## bare Mo(110), surface Mo atom (bonded to H and 10 Mo, and to Hf of the adsorbate; 0.1 Å above the adsorbate-free surface's top heavy atom) beside reacted HfCp2Me2 (split into C11H13Hf (on Mo) and CH3 (on Mo)), coverage 0.89 per nm²
r²SCAN on r²SCAN+rVV10 geometries results
remark: other products may be lower
Bader charge of Mo (ground state): 0.10 e
Bader charge of Mo (with the core hole, counting its charge): -0.34 e